SC16 GaAs (space group Pa-3), W substituting for Ga, 1 in 16 by N12 (remark: doubtful) → net spin magnetic moment per cell 0.482 μ_B, maximum site-projected spin moment 0.325 μ_B
Sr-Pd-Bi compound SrPd5Bi2, (001)-oriented film, slab thickness of about 12 Å, surface indexed in the ordered cell by AM05 → work function Φ 4.0 eV
V5MoMn4 (space group P4/mmm), (101) surface, 11.3 Å film by DFT (PBEsol) → density of states within about 0.2 eV of the Fermi energy 0.822 states/eV per atom
Ni3CoY2Si3Ge (space group P-4m2) by DFT (PBEsol) → calculated electronic band gap 0.0 eV